monoclinic Mg4CdBeS6 (P2/m)
functional: r²SCAN
m_h* (harmonic average over directions): 0.705 m_0

rhombohedral Ni2PdSn4 (R-3m)
functional: r²SCAN
density: 8.672 g/cm^3
mean NN distance: 2.622 Å
a-axis lattice constant: 4.156 Å
lattice constant c: 26.83 Å
⟨d⟩ from the Pd site to its 8 NNs: 2.740 Å